{"formula": "magnesium nitride (Mg3N2)", "sg": "R-3c", "case": "(11-20) face, 8.1 Å film", "xc": "sX-LDA", "ionization energy [eV]": 3.36}
{"formula": "Ir4Rh6Ni3Pt", "sg": "P1", "xc": "r2SCAN meta-GGA", "mean Ni–neighbor distance (12 nearest neighbors) [Å]": 2.655}